DFT results

We ran DFT (r2SCAN) on tetragonal GaTiSc$_{2}$N (P4/mmm, No. 123) and found that its ħω_p (intraband, unscreened) is 2.86 eV, its minimum Drude plasma frequency over polarization directions is 2.65 eV, its lowest plasmon excitation energy is 15.33 eV, its total solar absorptance of an opaque surface is 52 %, its luminous transmittance T$_{lum}$ for a 10 nm thin film is 19 % and its energy width ΔE of the hyperbolic window is 0.00 eV.